First-principles data

compound; system; method; remark; result
Si(100)-(2×1):H with one H on each dimer atom; "etch step (*Si)2Si(OH)2 + HF(g) → (*Si)SiF(OH)2 + *SiH (HF breaking the Si-Si back bond; once the site has reacted with 1 H2O), 1.18 nm² cell"; ωB97M-V//r²SCAN+rVV10 with a CCSD(T) cluster correction; r2SCAN+rVV10 missed its lab check on barriers; "intrinsic activation energy (relative to the adsorbed reactant) 1.78 eV; ETS relative to the separated reactants 1.39 eV; energy barrier for the back reaction 2.68 eV"
α-cristobalite SiO2(101) with 4.9 single Si-OH groups per nm²; "reaction O-SiCl3* + NH3 → O-SiCl2(NH2)* + HCl (co-reactant's ligand exchange; following O-H* + SiCl4 → O-SiCl3* + HCl; the grafted Si is bonded to one O of the surface), 1.63 nm² cell"; r²SCAN+rVV10; this method missed its lab check on barriers; "activation barrier from the adsorbed state 0.58 eV; TS energy vs. separated reactants -0.16 eV; reverse barrier (from the adsorbed state) 0.58 eV; ΔE‡_overall, largest rise from any state to a subsequent one, desorption step included 0.78 eV"
otherwise clean Si0.5Ge0.5(001)-(2×1) strained to the Si lattice constant (−2.0%); "reaction SiCl2* → SiCl* + Cl* (decomposition of an adsorbed fragment; the group's Cl moves to a surface Si atom that is two bonds from its site) bridging the two atoms of one dimer (Si and Si), 2.36 nm² cell"; RPBE//r²SCAN+rVV10; "r2SCAN+rVV10 missed its lab check on barriers; one random arrangement of the alloy"; "activation energy Ea 0.49 eV; activation energy for the back reaction 0.46 eV"
β-Si3N4(0001) with 6.0 surface NH2 and 6.0 surface NH species per square nanometre; "reaction N-SiCl3* + H → N-SiCl2* + HCl (ligand's removal by a hydrogen atom; following N-H* + SiCl4 → N-SiCl3* + HCl; the grafted Si is bonded to one NH of the surface), 1.50 nm² cell"; ωB97M-V//r²SCAN+rVV10; "not checked against measurements; a lower path may exist"; "activation barrier from the adsorbed state 0.84 eV; TS energy vs. separated reactants 0.88 eV; reverse barrier from the adsorbed products 0.65 eV; ΔE‡_overall, largest rise from any state to a subsequent one, desorption step included 0.88 eV"
4H-SiC(0001), with one OH on each top Si atom; reaction O-H* + Hf(NMe2)4 → O-Hf(NMe2)3* + HNMe2 (first ligand exchange), 0.98 nm² cell; ωB97M-V//r²SCAN+rVV10; "r2SCAN+rVV10 missed its lab check on barriers; a barrierless path may exist; a lower path may exist; on the hexagonally stacked one of this polytype's two terraces"; "activation barrier from the adsorbed state 0.21 eV; TS energy vs. separated reactants -0.71 eV"
clean Ru(0001) surface; "reaction [C4H10O3P]H* + MoO2Cl2 → [C4H10O3P]MoOCl2(OH)* at a full inhibitor layer of butylphosphonic acid (bound by BuPO3H2 → PC4H10O3* + ½ H2; 5.7 per nm²), 1.57 nm² cell"; rev-vdW-DF2//r²SCAN+rVV10; "not checked against measurements; an inhibitor lifts off the surface, over an unknown barrier; an unconfirmed saddle; its electronic state is in doubt; the adsorbed precursor is ionized, so this holds only at about one per cell; the reference layer relaxed to a lower form"; Ea from the adsorbed state 1.20 eV
clean W(110) surface; "reaction Ru(tmm)(CO)3 → C7H5O3Ru* + H* (by C-H scission; Ru(tmm)(CO)3 = tricarbonyl(trimethylenemethane)ruthenium), 1.13 nm² cell"; optB88-vdW//r²SCAN+rVV10; "r2SCAN+rVV10 missed its lab check on barriers; the adsorbed molecule has a nearly broken bond"; Ea from the adsorbed state 0.35 eV
amorphous Al2O3 with 7.2 OH/nm²; reaction O-H* + hexyne → O-(hexyne·H)* (hexyne = 3-hexyne), 1.11 nm² cell; r²SCAN+rVV10; "this method missed its lab check on barriers; a lower path may exist; includes a surface proton's move; one patch of a glass that a learned potential made; the slab has a lower form"; Ea from the adsorbed state 1.77 eV
Pt(111) bearing 0.9 terrace Br per nm²; etch step *PtBr + *Br → PtBr2(g) (the Pt is an adatom, and takes Br from the terrace), 1.07 nm² cell; r²SCAN+rVV10; "not checked against measurements; a higher saddle may lie on the way; its electronic state is in doubt"; "energy barrier 0.23 eV; reverse barrier from the adsorbed products 0.33 eV"
amorphous HfO2 with 6.7 OH per nm²; "reaction C5HF6O2* + H* → Hhfac at a full inhibitor layer of hexafluoroacetylacetone (enol) (bound by Hhfac + OH* → C5HO2F6* + H2O; 2.5 per nm²), 1.19 nm² cell"; r²SCAN+rVV10; "this method missed its lab check on layers' densities and losses; one patch of a glass that a learned potential made"; "reaction barrier 1.75 eV; reaction energy ΔE, products in the adsorbed state 1.73 eV; reaction energy with products at infinite separation 2.43 eV; gaseous product desorption energy 0.70 eV"
hydroxylated monoclinic ZrO2(-111), with 4.5 bridging OH per nm²; "reaction C4H9O2* + H2O → C4H10O2 + OH* at a full inhibitor layer of butanal (bound by butanal + H* → C4H9O*; 3.0 per nm²), 1.33 nm² cell"; optB88-vdW//r²SCAN+rVV10; "r2SCAN+rVV10 missed its lab check on layers' densities and losses; a higher saddle may lie on the way"; "Ea from the adsorbed state 1.26 eV; apparent activation energy relative to the separated reactants 0.02 eV"
In0.5Ga0.5As (001) (clean, c(4x4) beta reconstruction); reaction 2 As (top layer) → As2(g) + a dimer vacancy (desorption of a group V dimer) at the two atoms of one dimer (bare As and bare As), the dimer is the middle one of its block, 1.38 nm² cell; rev-vdW-DF2//r²SCAN+rVV10; "not checked against measurements; for the first to leave a perfect terrace; no saddle was found; one random arrangement of the alloy"; activation energy Ea 3.54 eV
(110) surface of germanium with every outermost atom terminated by a single hydrogen atom; etch step (*Ge)(*GeH)2GeH + H2O(g) → (*Ge)(*GeH)2Ge(OH) + H2(g) (H2O replacing H), 1.36 nm² cell; rev-vdW-DF2//r²SCAN+rVV10; r2SCAN+rVV10 missed its lab check on barriers; "energy barrier from the adsorbed reactants to the transition state 1.64 eV; ETS (relative to separated reactants) 1.51 eV; reverse barrier from the adsorbed products 1.66 eV; ΔE_overall (maximum of later-state minus earlier-state energy, incl. desorption) 1.64 eV"
Hf2Si2O5N2 (amorphous); reaction Si-O + HF → Si-F + H-O of one molecule with one Si-O bond, at the bond with the lowest transition state found; r²SCAN+rVV10; "barely checked against measurements; a learned potential made the glass; probably about 0.2 eV too low, to judge by coupled cluster on molecules; the search is unsure in glasses with a metal; the molecule may have easier ways to react; the attacked bond doesn't fully break; includes the molecule's move from another atom, where it may react more easily"; ETS − E(lowest state of the molecule beside the bond) 0.06 eV
TiN(111) surface with a full O monolayer at bulk-continuation N sites, one in three O present as O-H; reaction OH* + BuSH → SBu* + H2O (BuSH = butanethiol), 0.93 nm² cell; RPBE//r²SCAN+rVV10; r2SCAN+rVV10 missed its lab check on barriers; "Ea from the adsorbed state 2.94 eV; apparent activation energy relative to the separated reactants 3.06 eV"
amorphous TiO2 with 4.1 OH/nm²; reaction OH* + EtOH → OEt* + H2O (EtOH = ethanol), 1.46 nm² cell; optB88-vdW//r²SCAN+rVV10; "r2SCAN+rVV10 missed its lab check on barriers; a lower path may exist; one patch of a glass that a learned potential made; the saddle may be that of another motion"; "Ea from the adsorbed state 0.48 eV; apparent activation energy relative to the separated reactants -0.68 eV"